Crystal  System  Method  Remark  φ (uncoated substrate) [eV]
bare (111)-oriented iridium surface  ordered monolayer of the carboxylic acid C12H24O2 (R-COOH → RCOO* + ½ H2, R = undecyl), 5.24 molecules per square nanometre, with 1 in the computational cell  r2SCAN+rVV10 on rev-vdW-DF2 geometries  not checked against measurements  5.64
bare Al(111)  ordered monolayer of the carboxylic acid C13H23F3O2 (R-COOH → RCOO* + ½ H2, R = 12,12,12-trifluorododecyl), 4.84 molecules per nm², 1 per cell  r2SCAN+rVV10 on rev-vdW-DF2 geometries  not checked against measurements  4.21